DFT results

hexagonal ordered Hg₀.₅Zn₀.₅Se (P6₃mc) was studied in r²SCAN, where its compression modulus equals 56 GPa.